Calculated properties

CaAlSnN3 [R3m] by the study of doping limits (r2SCAN, against HSE06's band edges) -> EC − EF at the n-type doping limit 0.72 eV, VBM-referenced Fermi energy at the hole-doping limit 1.39 eV, min(n-type doping limit below CBM, p-type doping limit above VBM) 0.72 eV
KBi2OS2Cl [P4/nmm] by HSE06 -> calculated electronic band gap 1.42 eV
HoSbO4 [P-1] by HSE06 (remark: 4f levels left out) -> calculated electronic band gap 4.35 eV
Zr3Fe4Al12 [P63/mmc] by r2SCAN -> ΔEf -0.42 eV atom⁻¹